DFT results

Formula; Symmetry; Theory; Remark; Result
Y15VO16(O2)8(001); No. 8; r²SCAN; may be polar; surface energy σ 0.76 J m⁻²
Zr3V3C(111); No. 227; r²SCAN; on the Zr side of (111), next to Zr; "activation barrier Ea for H2(ads) dissociation calculated with the r2SCAN functional 0.14 eV; ETS for H2 dissociation in r2SCAN -0.07 eV"